DFT results

Formula & Space group & Theory & Energy of mixing ΔE$_{mix}$ (reference states: ZrTiO$_{4}$ and HfTiO$_{4}$, both in space group Pc) [meV atom⁻¹] \\
\hline
HfZrTi2O8 & P1 & PBE & 0.121 \\